Computed values

Task: estimate the HISS result for a substitutional Ga impurity at the Zn site (Ga(Zn)) (14-fold site) in Rh3NiZn4 (P4/mmm) (doped with 25% gallium).
Answer: density of states within about 0.4 eV of the Fermi level 0.248 states/eV per atom

Task: estimate the r²SCAN result for the Mg4PdBi(001) surface (C2/c) (5.3 Å thick).
Answer: density of states within about 0.2 eV of the Fermi level 0.340 states/eV per atom

Task: estimate the LDA result for the Zr4CrZn3(110) surface (P4/mmm) (4.6 Å thick).
Answer: work function 3.55 eV

Q: What does HSE06 give for InGa4P4As (Cm)?
A: The calculated smallest direct gap is 2.025 eV.

Task: estimate the PBEsol result for the Sc2CoAl3(10-10) surface (P63/mmc) (13.6 Å thick).
Answer: work function 3.58 eV

Task: estimate the PBEsol result for Au6In5Bi (R32).
Answer: density of states within about 0.4 eV of the Fermi level 0.367 states/eV per atom and highest zone-centre vibration of the computed cell 162.1 cm⁻¹

Task: estimate the optB88-vdW result for Lu4Se3S (Pm-3m).
Answer: density of states within about 0.4 eV of the Fermi level 0.474 states/eV per atom

Task: estimate the PET-OMAD-S (machine-learned potential) result for Zn6S5Se (C222).
Answer: shear modulus (Hill average) 32.59 GPa, Young's modulus (Hill average) 85.14 GPa, Poisson's ratio (Hill average) 0.306, longitudinal speed of sound in a polycrystal 5.130 km/s, transverse speed of sound in a polycrystal 2.711 km/s and elastic Debye temperature 334.0 K

Task: estimate the GAM result for KBiSeTe (R3m) (remark: doubtful).
Answer: mean electronic relative permittivity 10.29 and long-wavelength refractive index (mean over directions) 3.207

Q: What does PBEsol give for the (001) surface of Ti2Fe3Pt4 (C2/m) (15.3 Å film)?
A: The surface energy is 2.63 J/m2.

Task: estimate the r²SCAN result for a neutral Pd-site vacancy (V(Pd)) (10-fold site) in ScPd7As2 (I4/mmm) (30-atom supercell, referenced to the pure elements).
Answer: formation energy 0.71 eV

Q: What does HLE16 give for a neutral Pb-on-Mg antisite (Pb(Mg)) in Cs2MgPb (Cmcm) (32 atoms per supercell)?
A: The calculated widest gap near the Fermi level is 0.517 eV and the calculated gap between filled and empty levels is 0.517 eV.

Task: estimate the r²SCAN result for a neutral Li interstitial in Sr2MgS3 (P-3m1) (24-atom cell).
Answer: calculated widest gap near the Fermi level 2.994 eV and calculated gap between filled and empty levels 0.000 eV

Q: What does rVV10 give for a (001) slab of CaRhSn2 (ca. 15 Å thick, outermost tin exchanged for indium) (remark: doubtful)?
A: The density of states within about 0.2 eV of the Fermi level is 0.515 states/eV per atom.

Q: What does HSE06 give for Cd2SnPbPAs3 (P1)?
A: The volume is 28.3 Å³/atom.

Task: estimate the HISS result for a neutral W vacancy (12-fold site) in a sheet of WSTe (36-atom cell).
Answer: calculated widest gap near the Fermi level 0.679 eV and calculated gap between filled and empty levels 0.679 eV